{"formula": "monoclinic CoRuNi4Cu6", "sg": "Cm", "xc": "r²SCAN", "remark": "doubtful: it includes the strain energy of another functional's geometry", "energy of mixing from RuNi2Cu3 and CoNi2Cu3 in the Pm structure [meV/atom]": 3.182}